- MgAg<sub>2</sub>GeS<sub>4</sub> (space group Pmn2<sub>1</sub>): DFT-r2SCAN electron effective mass 0.26 m_0
- Sn<sub>2</sub>V<sub>4</sub>CN (space group P-3m1): DFT-r2SCAN d ln M/d ln V 2.63, K 145 GPa